Computed values

At the HSE06 level, Au$_{4}$Ag$_{3}$In$_{3}$Sn$_{2}$ (space group No. 160) (remark: doubtful: it includes the strain energy of another functional's geometry) shows an E$_{form}$ of -0.08 eV atom⁻¹.